Computed values

Q: What does r2SCAN meta-GGA give for Pb2Zn3CdO6 (C2) (remark: without LO-TO splitting)?
A: The highest phonon wavenumber at q = 0 (without LO–TO splitting) is 587 cm-1.

Q: What does HSE03 give for LaAgSi (I41md) (on the lattice of LaZnSi)?
A: The calculated band gap is 0.00 eV.

Q: What does HSE06 hybrid DFT give for hexagonal Nb4GaC2P (P-6m2)?
A: The formation energy per atom is -0.82 eV atom⁻¹.

Q: What does Stillinger-Weber (force field) give for rhombohedral HgZn5S4Te2 (R3)?
A: The elastic stiffness coefficient c44 is 28.16 GPa, the Poisson's ratio (Voigt–Reuss–Hill average) is 0.330, the speed of sound (longitudinal, polycrystalline) is 4.931 km s⁻¹, the polycrystalline transverse sound velocity is 2.486 km s⁻¹ and the Debye temperature derived from elastic moduli is 288.9 K.

Q: What does MACE-MPA-0 (machine-learned potential) give for cubic TiCu3S4 (P-43m)?
A: The cell volume per atom is 20.6 Å3/atom.

Q: What does MN15 give for NaSr2O6I (R-3)?
A: The calculated smallest direct gap is 6.801 eV.

Q: What does SevenNet-l3i5+D3(BJ) (machine-learned potential) give for tetragonal CsCuC2 (P4_2/mmc)?
A: The cell volume per atom is 27.8 Å3/atom.

Task: estimate the GLLB-SC result for monoclinic Cs2KCo3Se6 (C2/m) (ε_biax = +1.2% in the (100) plane).
Answer: calculated smallest direct gap 1.251 eV

Task: estimate the PET-MAD-S 1.6 (machine-learned potential) result for monoclinic CsCdAs (C2/m) (remark: doubtful: it relaxed to a cell whose proportions differ from the given one's by over 8%).
Answer: formation energy per atom -0.48 eV atom⁻¹

Task: estimate the MACE-MPA-0 (machine-learned potential) result for tetragonal LaRh2Li4 (I4/mmm) (remark: doubtful: the cell is unstable against strain in DFT).
Answer: elastic stiffness coefficient c11 60.26 GPa, elastic stiffness coefficient c12 68.24 GPa, elastic stiffness coefficient c13 46.21 GPa, elastic stiffness coefficient c33 118.6 GPa and elastic stiffness coefficient c44 6.01 GPa

Q: What does HSE06 hybrid DFT give for hexagonal Au3Pd2In (P-6m2) (in the unit cell of Au3Ag2In)?
A: The calculated band gap is 0.00 eV.

Task: estimate the HLE17 result for rhombohedral SnB2TiO6 (R-3) (ε_biax = +1.6% in the (11-20) plane).
Answer: calculated smallest direct gap 2.113 eV

Task: estimate the r2SCAN+rVV10 result for tetragonal In2CdF4 (I4/mmm) (ε_biax = +2.4% in the (001) plane).
Answer: (001) out-of-plane strain -1.978 %

Q: What does r2SCAN meta-GGA give for rhombohedral Fr4ZnSb2 (R-3m) (remark: without LO-TO splitting)?
A: The highest phonon wavenumber at q = 0 (without LO–TO splitting) is 277 cm-1.

Task: estimate the PET-OMAD-S (machine-learned potential) result for LiTiPdIn (F-43m).
Answer: cell volume per atom 15.6 Å3/atom

Task: estimate the MS-PBEl result for cubic ZnRh2In (Fm-3m) (remark: doubtful: it includes the strain energy of another functional's geometry).
Answer: formation energy per atom -0.43 eV atom⁻¹